monoclinic hafnium oxide, interstitial Cu atom neighboring N at the O position, net charge -1, electron spin 1/2, host O site with 4 bonds to Hf averaging 2.20 Å, symmetry close to C1 by PBEsol on HSE06 geometries (remark: this charge is never the stable one) → total spin population on the Cu atoms 0.25 electrons, total spin population on the Hf atoms 0.38 electrons, total spin population on the N atoms 0.01 electrons, total spin population on the O atoms 0.36 electrons
α-cristobalite SiO2(101) with 4.9 single silanols per nm², O atom (in C9H17N2O3Ti; bonded to C and O) of the adsorbed product of the step O-Ti(C5H5)(NMe2)2* + O3 → O-Ti(NMe2)2(C5H5O3)* (earlier: TiCp(NMe2)3 binds at O-H and loses NMe2 as HNMe2), coverage 0.61 per nm² by r2SCAN ΔSCF on r2SCAN+rVV10 geometries (remark: not checked against measurements; the product may have lower forms; less sure, as electrons probably drifted into a level that the hole pulls down) → O 1s binding energy shift relative to O bonded to O in gas-phase O₃ -2.60 eV, core-hole relaxation part of ΔEB(O 1s) w.r.t. O bound to a neighbouring O in gas-phase O₃ -1.83 eV